| crystal | system | theory | remark | In Bader charge (core-hole state, incl. hole charge) [e] |
|---|---|---|---|---|
| hydroxylated bixbyite In2O3(111), with 3.4 bridging OH per nm² | surface In atom (bonded to 5 O; 1.5 Å below the adsorbate-free surface's top heavy atom) beside the adsorbed product of the step O-H* + Hf(NMe2)4 → O-Hf(NMe2)3* + HNMe2, coverage 0.56 per nm² | r2SCAN on r2SCAN+rVV10 geometries | the product may have lower forms; less sure, as electrons probably drifted into a level that the hole pulls down | 2.27 |